With r2SCAN meta-GGA, we obtain for Cr4CH2 [Pbam, No. 55] (NM calculation) a bulk modulus of 278 GPa.
With diffusion Monte Carlo on cohesion (with LDA's fixed nodes), we obtain for MgB3C2N [C2/c, No. 15] a cohesive energy by diffusion Monte Carlo of 6.16 eV per atom.